First-principles data

- the gas-phase dissociative electron attachment e⁻ + OsO2Cl → OsOCl⁻ + O: B2GP-PLYP-D3(BJ)//ωB97X-D3(BJ) (remark: not checked against measurements) thermochemical threshold at 0 K 3.97 eV
- gas-phase dissociative ionization e⁻ + 4-FC6H4NH2 → C6H5FN⁺ (SMILES [NH]c1ccc(F)cc1) + H + 2 e⁻, parent molecule: 4-fluoroaniline: PBE0-D3(BJ)//ωB97X-D3(BJ) thermochemical threshold at 0 K 11.69 eV
- gas-phase dissociative ionization e⁻ + MoO2Cl2(NHMe2) → MoO2Cl2 + HNMe2⁺ + 2 e⁻: PBE0-D3(BJ)//ωB97X-D3(BJ) (remark: not checked against measurements) thermochemical threshold at 0 K 8.96 eV
- the gas-phase dissociative electron attachment e⁻ + GaMe3(NH3) → GaMe2(NH3)⁻ (as loosely held pieces) + CH3: PBE0-D3(BJ)//ωB97X-D3(BJ) (remark: not checked against measurements) thermochemical threshold at 0 K 2.67 eV